HSE06 gives BeZnGe2Bi4 [#82] an E_form of 0.17 eV/atom. optB88-vdW predicts that In7P4As3 [#160] (remark: doubtful: it includes the strain energy of another functional's geometry) has an E_form of -0.20 eV/atom. PET-MAD-S 1.6 (machine-learned potential) predicts that AgScSiSe4 [I-4] has an E_form of -0.85 eV/atom. r2SCAN gives HfNb3S8 [#12] (remark: doubtful: it includes the strain energy of another functional's geometry) an E_form of -1.32 eV/atom. optB88-vdW predicts that CuAl3As2Te2 [#115] (remark: doubtful: it includes the strain energy of another functional's geometry) has an E_form of -0.46 eV/atom. MS0 predicts that HfIr2Zn [Fm-3m] has an E_form of -0.70 eV/atom. rev-vdW-DF2 gives Pb3GeSi6 [#160] an E_form of 0.37 eV/atom. r2SCAN predicts that TaPd2 [I4/mmm] has an E_form of -0.45 eV/atom. vdW-DF-cx predicts that NaAlAsH [#186] has an E_form of -0.42 eV/atom. r²SCAN+rVV10 gives ordered MgSe0.8Te0.2 [#160] an E_form of -1.35 eV/atom. PET-OMat-S (machine-learned potential) gives Hf3Al5B [#155] an E_form of -0.20 eV/atom. HSE06 predicts that Ta2Cu2In [I4/mmm] has an E_form of 0.15 eV/atom. r2SCAN predicts that La2Zn3NiAl2 [#156] has an E_form of -0.42 eV/atom. r²SCAN+rVV10 predicts that Cs2SrPb2Se4 [#12] has an E_form of -1.29 eV/atom. PET-OMat-S (machine-learned potential) gives LiTi2C [R3m] an E_form of -0.38 eV/atom. optPBE-vdW predicts that BaHfN2 [#129] has an E_form of -1.54 eV/atom. rMS-RPBEl gives ordered Y3Al0.5Ga0.5Se2 [#12] (remark: doubtful: it includes the strain energy of another functional's geometry) an E_form of -1.38 eV/atom. r²SCAN+rVV10 gives Ag2SiTeO6 [#146] an E_form of -1.37 eV/atom. MS2 gives CuSc2ZrO [P4/mmm] an E_form of -1.24 eV/atom. HSE06+D3(BJ) predicts that ordered Hf0.75Ti0.25NBr [#6] has an E_form of -1.86 eV/atom. TPSS predicts that Al2Ga2NAs3 [#25] (remark: doubtful: it includes the strain energy of another functional's geometry) has an E_form of -0.34 eV/atom. PET-OMat-S (machine-learned potential) gives Fe5Ge [#65] an E_form of -0.05 eV/atom. rev-vdW-DF2 predicts that Al5AgSe8 [#216] has an E_form of -0.76 eV/atom. PBEsol gives CuAuSn [#129] an E_form of 0.01 eV/atom.